{"compound": "AcBi", "space_group": "Fm-3m", "system": "temperature: 300, mass of: Bi, mass: 74.9", "method": "Boltzmann equation in PET-MAD, on a structure that the potential relaxed and DFT didn't, with Bi's mass set to 74.9", "remark": "without scattering by electrons; metallic, and in good metals electrons carry most of the heat; the lattice part leaves out scattering by electrons, so may be too high", "c-axis lattice thermal conductivity κl at room temperature from Boltzmann transport with a machine-learning force field (MLFF) and a modified mass for one atomic species [W/(m·K)]": 5.13}